| Compound | System | Functional | Remark | Maximum protrusion of film oxygen beyond the film's outermost cations [Å] |
|---|---|---|---|---|
| (001)-oriented polar orthorhombic Hf<sub>0.5</sub>Zr<sub>0.5</sub>O<sub>2</sub> (space group Pca2_1) between short-circuited tantalum-terminated TaN(111) electrodes | 8 cation planes thick, ordered alloy, rock-salt TaN strained to fit the film, abrupt single-domain model, polarization counted from cubic fluorite, with 1/2 O added and 1/2 H added for each outermost cation at its top interface, polarized toward the top interface, at the interface that the polarization points toward | r2SCAN+rVV10 | not checked against measurements; an electrode reconstructed | 1.70 |